r²SCAN predicts that an O atom (bonded to 1 In and 3 Zn; 2.79 Å from the defect) at an O vacancy (charge +2; the missing O was bonded to 1 In and 3 Zn; nearest metals Zn at 1.6 Å, Zn at 2.2 Å, Zn at 2.2 Å, In at 3.2 Å and In at 3.3 Å) in indium zinc oxide (amorphous, 1 In per 2 Zn) (remark: such values missed their lab check; a learned potential made the glass; includes a lasting rearrangement of the glass) has a ¹⁷O C_Q of -2.43 MHz and a quadrupolar asymmetry parameter ηQ of 0.46.
r²SCAN+rVV10 gives WF6 on hydroxylated SrO-terminated tetragonal SrTiO3(001) with 3.3 μ2-OH (Sr–OH–Sr) and 3.3 lattice OH per nm² (coverage 0.83 per nm², intact) (remark: the real surface's reconstruction is left out; the surface is metastable, as it has a lower form; a bond of the surface opens) a net charge of the adsorbed species by Bader partitioning of -0.70 e and an adsorption-induced vacuum level shift of 1.21 eV.
r²SCAN+rVV10 predicts that the reaction Sn-O-H* + SiMe3(NMe2) → Sn-O-SiMe3* + HNMe2 (next cycle's ligand exchange; following O-H* + SnCl4 → O-SnCl3* + HCl and then O-SnCl3* + H2O → O-SnCl2(OH)* + HCl and then O-SnCl2(OH)* + H2O → O-SnCl(OH)2* + HCl and then O-SnCl(OH)2* + H2O → O-Sn(OH)3* + HCl; the grafted Sn is bonded to one O and one OH of the surface) on α-cristobalite SiO2(101) with a single-silanol surface concentration of 4.9 × 10¹⁴ cm⁻² (1.63 nm² cell) (remark: the reference surface relaxed to a lower form; the starting fragment isn't quite the equation's) has a theoretical energy gap of the unreacted thin slab including surface states of 5.46 eV and a theoretical thin-slab band gap with surface states for the product surface after any gaseous product has desorbed of 5.23 eV.
r²SCAN gives a missing nitrogen atom complexed with a hydrogen interstitial (v(N)–H(i)) in β-silicon nitride in P63/m (on the N site with 3 Si neighbours at a mean 1.73 Å, net spin 1 μB at charge +1 and 0 μB at charge 0, in a metastable form at charge 0) (remark: one charge is never the lowest (negative U); a lower electronic state was found; from an extrapolated curve; such barriers missed their lab check, and real ones can be far lower) a classical barrier for electron capture at charge state +1 (configuration-coordinate diagram) of 1.17 eV.
HSE06 on r²SCAN geometries predicts that an O atom (bonded to 3 Ga; 3.99 Å from the defect) at interstitial H (charge +1; as a hydroxyl; nearest metals Ga at 2.4 Å, In at 2.6 Å, In at 2.7 Å, In at 3.0 Å and Ga at 3.1 Å) in indium gallium oxide (amorphous, 1 In per 2 Ga) (remark: such values missed their lab check; a learned potential made the glass) has a ¹⁷O C_Q of 5.69 MHz.
r²SCAN on HSE06 geometries gives gallium substituting for silicon complexed with a carbon interstitial (Ga(Si)–C(i)) in 4H-silicon carbide (4H polytype, charge 0, spin 1/2, on the quasi-cubic site of Si, about Cs symmetry, nucleus: C with 1 C at 1.28 Å, 2 Si at 1.80 to 1.97 Å and 1 Ga at 2.20 Å, part of the defect and with the most spin, mean of 2 alike) an atomic spin population (Voronoi partitioning) of 0.284 electrons.
HISS predicts that zirconium substituting for yttrium (Zr(Y)) in C-type yttrium oxide (on the Y site with 6 O neighbours at a mean 2.28 Å, net spin 1 μB at charge 0 and 0 μB at charge -1, in a metastable form at charge 0) (remark: the host also self-traps holes; such values missed their lab check) has a vertical luminescence energy for valence-band hole capture, initial defect charge -1 of 4.76 eV.
PBEsol on r²SCAN geometries gives Ti migration by the vacancy mechanism in W in Pm-3n (on W's site, paired with a vacancy of W) (remark: not checked against measurements) a migration energy along [100] of 2.81 eV, an Em (3D), upper bound of 3.10 eV, a maximum saddle-point energy of the dopant-moving jumps, with the lowest dopant–vacancy pair as zero of 0.73 eV and a solute–vacancy binding enthalpy at 0 K (positive when the pair is bound) of -0.06 eV.
PBE0-D3(BJ)//ωB97X-D3(BJ) predicts that the gas-phase proton-transfer reaction Pt(CH2CHCH2)2 + HBr → Pt(CH2CHCH2)Br + CH3CHCH2 (remark: the same calculation in ωB97M-V missed its lab check on transition metals' reaction enthalpies) has a ΔHr(T = 298 K) of -38.6 kJ mol⁻¹.
r²SCAN+rVV10 predicts that the reaction ZrCl4 → ZrCl3* + Cl* (dissociative adsorption) on bare wurtzite ZnO(10-10) (1.34 nm² cell) (remark: charges from the smooth valence density) has a net Bader charge on the gas-derived atoms at the transition state of -0.08 e and a total Bader charge of the incoming gas-phase atoms with the products adsorbed of -0.05 e.
r²SCAN+rVV10//rev-vdW-DF2 predicts that (CH3)3CNH2* → CH3C(CH2)(CH3)NH2* + H* on Mo(110) precovered with 1.8 CH2CHCHCH2/nm² (1.12 nm² cell) (remark: the same calculation in rev-vdW-DF2 missed its lab check on clean surfaces' barriers; the layer has a lower arrangement that the search missed; any barrier to entering the layer is left out) has a saddle-point energy with respect to the gaseous reactant of -0.66 eV.
r²SCAN+rVV10 gives m-ZrO2(001) with 7.5 bridging OH nm⁻², after Cl substitution of 1.9 OH nm⁻² (1.07 nm² cell) a q_Zr from Bader analysis before modification, averaged over surface Zr that will bond to 1 added Cl of 2.66 e, a mean net atomic charge (Bader) after modification, surface Zr with 1 added Cl neighbors of 2.63 e, a dbb(Zr–O), mean over intact back bonds, before modification, surface Zr bonded to 1 added Cl of 2.139 angstrom and an avg. Zr-O back bond length, modified surface, intact bonds, surface Zr with 1 added Cl of 2.130 angstrom.
DD-RSH-CAM predicts that niobium substituting for zinc (Nb(Zn)) in zinc telluride (ZnTe) has a shortest Nb–Te bond length, q = -3 of 2.53 angstrom and a Δr(Nb) from the lattice site, q = -3 of 0.94 angstrom.
HSE06 predicts that the oxygen vacancy (V_O) with adjacent aluminum-for-hafnium substitution (2 Al for 2 Hf) near the interface of amorphous InGaZnO4 with amorphous HfO2 (5.7 Å into the amorphous HfO2 from interface 1) (remark: one site in one model; the defect moves or rebonds away from this site) has a net spin polarization N↑ − N↓ in charge state +1 of 1 Bohr magnetons and a Hirshfeld spin population of the most spin-polarized atom, O, charge state +1 of 0.66 Bohr magnetons.
HSE06 predicts that V_C near the interface of SiO2 on polar 4H-SiC surfaces (interface model 3) (3.8 Å into the 4H-SiC from interface 1, the Si face, (0001), of 4H-SiC against SiO2, at a site bonded to 4 Si) (remark: one site in one model; shallow levels aren't counted) has an equilibrium defect charge at EF − EV = 0, referenced to the 4H-SiC valence band of 2 e and a lowest-formation-energy charge state at the 4H-SiC conduction band minimum of -2 e.
r²SCAN on r²SCAN+rVV10 geometries gives a Si atom (in Cl4Si2; bonded to Cl and Si, and to 2 O of the surface) of the adsorbed product of the step O-H* + O-Si(SiCl3)Cl2* → (O)2Si(SiCl3)Cl* + HCl (earlier: Si2Cl6 binds at O-H and loses Cl as HCl; SiCl3 = trichlorosilyl) on hydroxylated α-Al2O3(0001), with 15.3 bridging OH per nm² (coverage 0.73 per nm²) (remark: the product may have lower forms) a Q_Bader of Si (ground state) of 2.67 e, a Bader charge on core-ionised Si, counting the hole's positive charge of 1.98 e and a number of electrons gained by the adsorbate on core-hole formation from Bader analysis, which overestimates the charge transfer of 0.45.
harmonic transition-state theory on r²SCAN+rVV10//rev-vdW-DF2 predicts that CH3CH2C(ads) → CH3CHC(ads) + H(ads) on the Rh(100) surface (remark: the same calculation in rev-vdW-DF2 missed its lab check on barriers) has a log10(k1/s⁻¹), forward step, T = 200 °C of 8.0, a log10(k1/s⁻¹), forward step, T = 300 °C of 8.9, a log10(k1/s⁻¹), forward step, T = 400 °C of 9.5 and a log10 of the reverse reaction rate per site in s⁻¹ at unit coverages and 300 °C of 7.4.
one-shot HSE06 on r²SCAN+rVV10 orbitals and geometries gives an m-ZrO2 (-111) slab in vacuum (P21/c, 6 cation layers) (bare, doped with 1 Ce for Zr per 44 Å² cell, dopants in the outermost cation layer) (remark: the same calculation in r2SCAN+rVV10 missed its lab check) a ΔE_seg(Ce) relative to the middle of the film, < 0 if favorable of -0.919 eV per Ce.
PBEsol gives wurtzite AlN with Mg on 25% of the cation sites and Ta on 12.5% of the cation sites ((0001) film at -3% biaxial strain, one quasi-random Al30Mg12Ta6N48 cell, uniform polarization reversal through the layered hexagonal structure) (remark: the same calculation in r2SCAN+rVV10 missed its lab check; real films switch at far lower fields) an intrinsic coercive field from max. dE/dP along the path, forward switching of 35.2 MV/cm and a backward intrinsic coercive field (maximum-slope estimate from the switching path) of 33.7 MV/cm.
HISS gives an O vacancy with added 2 H near the interface of SiO2 on Si(001) (model 2) (1.4 Å into the amorphous SiO2 from interface 1) (remark: one site in one model; not checked against measurements) a total detachment energy of 2 H to free atoms at unchanged charge state 0 of 5.20 eV, a binding energy relative to 2 atomic H (positive if bound), EF = 0 at the Si VBM of 5.20 eV, an energy released on binding 2 free H atoms, EF at mid-gap of Si of 5.20 eV and a binding energy w.r.t. 2 gas-phase H atoms (positive when bound), Fermi level at the conduction band edge of Si of 5.20 eV.
ωB97X-D3(BJ) gives gaseous SiCl3(iPr-amd)⁺ (doublet, cation of: trichloro(N,N'-diisopropylacetamidinato)silane) a Hirshfeld charge of the silicon atom of 0.39 e, a lowest net atomic charge on Cl from Hirshfeld population analysis of -0.09 e, a maximum Hirshfeld partial charge among the Cl atoms of -0.06 e, a Hirshfeld partial charge of the N,N'-diisopropylacetamidinate (amd) ligand of 0.82 e, a Hirshfeld Nα − Nβ for the Si atom of 0.02 and a lowest Hirshfeld spin population among the chlorine atoms of 0.00.
r²SCAN predicts that F-doped amorphous Ga-Zn-O (one F_O, Ga:Zn = 2:1) (at an O site originally bonded to Ga at 1.81 Å, Ga at 1.88 Å, Zn at 1.99 Å) (remark: a learned potential made the glass; not checked against measurements; one site in one model; includes a lasting rearrangement of the glass) has a Fermi level, counted upwards from the conduction band minimum, at which the ion takes two electrons and parts into a neutral O vacancy and a distant ion (charge +1) of 0.22 eV.
r²SCAN+rVV10//rev-vdW-DF2 gives HCHO(ads) → HCO(ads) + H(ads) on the Ir(100) surface (remark: not checked against measurements) a reaction energy with each species adsorbed separately of -0.81 eV.
RPBE//rev-vdW-DF2 gives dissociation of adsorbed C2H2 into CHC* and H* on the Ru/Si-terminated (110) surface of CsCl-type RuSi at an extra Si precoverage of 14.4 nm⁻² (0.97 nm² cell) (remark: an adsorbed state may be short-lived; the surface itself rearranges; the barrier may be too high, as the path starts above the reactants' lowest state; the barrier may be too low, as DFT didn't follow the whole path) a reverse barrier referenced to the products adsorbed separately of 1.09 eV.
r²SCAN molecular dynamics predicts that the recoil ejection of Hf from the surface of initially bare amorphous HfO2, with O replaced by 2 Br at 0.8 per nm² (kick along the outward normal to the Hf atom, which has 5 Hf-O and 1 Hf-Br bonds to the surface and lies 1.65 Å below the highest atom, 1.19 nm² cell at 0 K, one trajectory after a recoil of 19.2 eV, the departing fragment being the kicked atoms with any ligands that hung on them, less any that have broken away) (remark: a learned potential made the glass) has a peak force opposing the fragment's departure of 9.00 eV/Å and a fragment rise at F_max of 3.03 angstrom.
RPBE on r²SCAN geometries predicts that TiSi2 in Cmcm has a heat of formation of -0.52 eV per atom. Measurements on TiSi2 (orthorhombic, Fddd) find a formation enthalpy of -42.9 kcal/mol, or -0.62 eV/atom.
DD-PBE0 on HSE06 geometries predicts that ruthenium substituting for aluminum (Ru(Al)) in aluminum nitride (AlN) (charge 0, spin 1/2, about C1 symmetry, nucleus: Al with 4 N at 1.88 to 1.90 Å, 3.13 Å from the atom with the most spin) (remark: the isotropic part lacks core polarization) has a ²⁷Al isotropic hyperfine coupling constant of 8.57 MHz and an axial part b of the aluminum-27 hyperfine interaction (A∥ = A_iso + 2b) of 0.85 MHz.
RPBE//rev-vdW-DF2 predicts that atomic F adsorbed on Al-terminated γ-TiAl(110) precovered with 21.2 F per nm² (1.37 nm² cell) (remark: the same calculation in rev-vdW-DF2 missed its lab check on clean surfaces; the surface itself rearranges; an adsorbed state may be short-lived; the layer has a lower arrangement that the search missed; may include a further rebuilding of the surface; the layer is metastable) has an adsorbate binding energy (negative = attractive) of -5.80 eV.
HSE06 on r²SCAN geometries gives a single Be impurity in porous organosilicate glass (SiCOH) with methyl groups numbering two-thirds of the Si atoms (charge 0, mean over cells' lowest sites) (remark: not checked against measurements; the glass is a bond-switching model) a solution energy referenced to the isolated Be atom of -3.10 eV.
r²SCAN predicts that Si on the Mo site at the (114)[1-10] symmetric tilt grain boundary in C11b MoSi2 (one antisite atom per 0.81 nm²) (remark: not checked against measurements; the host has moments that may be an artifact; the fracture surfaces are metastable) has a free-surface segregation energy from a substitutional site in bulk MoSi2 (negative if bound) (antisite atom left where the cleavage finds it) of -5.85 eV.
r²SCAN with half a core hole gives an O atom (neighbours Ga at 1.87 Å (which has 4 O), In at 2.13 Å (6 O), In at 2.35 Å (6 O), In at 2.43 Å (5 O)) in a-InGaZnO (In:Ga:Zn = 5:1:6) (defect-free, quenched sample 7, 1 eV broadening, energy scale calibrated to ZnO's measured peak) (remark: not checked against measurements; a learned potential made the glass) an O K-edge XAS peak cross-section (1st of 4 peaks) of 0.95 Mb, a σ_abs at O K-edge peak 2 of 4 of 0.69 Mb, a σ_abs at the 3rd of 4 O K-edge peaks of 1.03 Mb and a cross section at the 4th of 4 maxima in the O K-edge XANES of 1.05 Mb.
PBEsol gives F-decorated Σ11 (332)[1-10] STGB of FCC Cu (0.83 solute atoms per nm²) (remark: the same calculation in r2SCAN missed its lab check) a solute segregation energy from its most stable site in bulk Cu to the most favourable segregation site (negative for exothermic segregation) of -0.77 eV.